Calculated properties

r2SCAN predicts that GaNbScC in P-6m2 has a crystal density of 5.90 g/cm³, a decomposition energy (negative if stable) of 39 meV atom⁻¹, a cohesive energy of the solid of 5.90 eV atom⁻¹ and an electronic DOS g(E_F) of 0.32 per eV per atom.
r2SCAN gives Hf3MgN in Cmcm a crystal density of 10.73 g/cm³, a decomposition energy (negative if stable) of 99 meV atom⁻¹, a cohesive energy of the solid of 5.86 eV atom⁻¹ and an electronic DOS g(E_F) of 0.52 per eV per atom.
r2SCAN predicts that half-Heusler PtTiGe has a crystal density of 9.96 g/cm³, a decomposition energy (negative if stable) of -232 meV atom⁻¹ and a cohesive energy of the solid of 5.72 eV atom⁻¹.
r²SCAN+U gives Ba2Co(SO3)3 in P-1 a crystal density of 4.03 g/cm³ and a decomposition energy (negative if stable) of 186 meV atom⁻¹.
r²SCAN-L predicts that Ti4CN3 in I4/mmm has a crystal density of 5.28 g/cm³ and an electronic DOS g(E_F) of 0.33 per eV per atom.
r2SCAN gives CaGaO4B in Ccc2 a crystal density of 3.26 g/cm³, a decomposition energy (negative if stable) of 10 meV atom⁻¹ and a cohesive energy of the solid of 5.92 eV atom⁻¹.
r²SCAN+rVV10 gives Cd3BeTe4 in P-43m a crystal density of 5.71 g/cm³, a decomposition energy (negative if stable) of 30 meV atom⁻¹ and a cohesive energy of the solid of 2.71 eV atom⁻¹.
r2SCAN predicts that Co5MoTi6 in Immm has a crystal density of 6.86 g/cm³, a decomposition energy (negative if stable) of 11 meV atom⁻¹, a cohesive energy of the solid of 5.11 eV atom⁻¹ and an electronic DOS g(E_F) of 0.50 per eV per atom.
r2SCAN gives Ru2TaGe in I4/mmm a crystal density of 12.86 g/cm³, a decomposition energy (negative if stable) of 78 meV atom⁻¹, a cohesive energy of the solid of 6.44 eV atom⁻¹ and an electronic DOS g(E_F) of 0.43 per eV per atom.
r²SCAN+rVV10 predicts that InSbSe4 in P2/m has a crystal density of 5.88 g/cm³, a decomposition energy (negative if stable) of 67 meV atom⁻¹ and a cohesive energy of the solid of 3.05 eV atom⁻¹.
r2SCAN predicts that Bi2Ba2CsO7 in I4mm has a crystal density of 7.36 g/cm³, a decomposition energy (negative if stable) of 8 meV atom⁻¹, a cohesive energy of the solid of 4.30 eV atom⁻¹ and an electronic DOS g(E_F) of 0.10 per eV per atom.
r2SCAN predicts that Pd4Mg8Ca in I4/mmm has a crystal density of 4.39 g/cm³, a decomposition energy (negative if stable) of 29 meV atom⁻¹, a cohesive energy of the solid of 2.96 eV atom⁻¹ and an electronic DOS g(E_F) of 0.39 per eV per atom.
r2SCAN gives SnLiK in Cmcm a crystal density of 2.42 g/cm³, a decomposition energy (negative if stable) of 111 meV atom⁻¹, a cohesive energy of the solid of 2.14 eV atom⁻¹ and an electronic DOS g(E_F) of 0.30 per eV per atom.
r2SCAN predicts that BiAlCdTe in R3m has a crystal density of 5.90 g/cm³, a decomposition energy (negative if stable) of 2 meV atom⁻¹ and a cohesive energy of the solid of 2.59 eV atom⁻¹.
r²SCAN+rVV10 gives ZnBaSbH in P4/nmm a crystal density of 5.80 g/cm³, a decomposition energy (negative if stable) of 130 meV atom⁻¹, a cohesive energy of the solid of 2.96 eV atom⁻¹ and an electronic DOS g(E_F) of 0.10 per eV per atom.
r²SCAN+rVV10 gives NiSbAs in Pmn2_1 a crystal density of 7.69 g/cm³, a decomposition energy (negative if stable) of 10 meV atom⁻¹, a cohesive energy of the solid of 3.83 eV atom⁻¹ and an electronic DOS g(E_F) of 0.42 per eV per atom.